When triclinic ordered Ga2Te2.5S0.5 [P1, triclinic] is calculated with DFT (PBE), the mean distance from Te to its 2 nearest neighbours is 2.650 Å.